Calculated properties

[HSE06] w-aluminum nitride, vanadium substitutional on Al, charge +1, spin 1/2, about Cs symmetry, nucleus: Al with 4 N at 1.88 to 1.92 Å, 3.12 Å from the atom with the most spin (remark: sensitive to the k-mesh): quadrupole coupling eQVzz/h of ²⁷Al = 4.02 MHz, field-gradient asymmetry η = 0.50, net spin on the atom (in its Voronoi cell) = 0.001 electrons
[HSE06] alpha-alumina (R-3c), Ru_Al, charge +2, spin 3/2, about C3 symmetry, nucleus: Al with 6 O at 1.84 to 1.96 Å, 3.33 Å from the atom with the most spin, mean of 3 alike: quadrupole coupling eQVzz/h of ²⁷Al = -2.33 MHz, field-gradient asymmetry η = 0.73, net spin on the atom (in its Voronoi cell) = 0.004 electrons, net s spin on the atom (in its PAW sphere) = 0.001 electrons, net p spin on the atom (in its PAW sphere) = 0.002 electrons, net d spin on the atom (in its PAW sphere) = 0.002 electrons